Simulation summary

Crystal & Symmetry & Case & Theory & Remark & Result \\
\hline
diamond (C) & - & V_C-V_C complex, charge 0, spin 1, about C2 symmetry, nucleus: C with 3 C at 1.50 to 1.51 Å, 2.64 Å from the atom with the most spin, mean of 2 alike & r²SCAN on HSE06 geometries & the ground state is unsure; may be spin-contaminated; in a test radical the isotropic part was over 25% off the all-electron value & ¹³C Fermi contact term a -52.7 MHz; anisotropic ¹³C HFC A_aniso (A∥ = A_iso + 2A_aniso) -16.0 MHz \\
4H-SiC & P63mc & V_C-P_Si complex, 4H polytype, charge 0, spin 1/2, on the quasi-cubic site of C and the quasi-cubic site of Si, about Cs symmetry, nucleus: C with 1 P at 1.86 Å and 3 Si at 1.89 to 1.91 Å, 4.78 Å from the atom with the most spin & HSE & - & ¹³C Fermi contact term a 9.65 MHz; anisotropic ¹³C HFC A_aniso (A∥ = A_iso + 2A_aniso) 1.85 MHz; atomic spin population (Voronoi partitioning) 0.018 electrons; l = 0 projected spin population in the atom's PAW sphere 0.002 electrons; net p-electron spin within the atom's projector augmented-wave sphere 0.009 electrons \\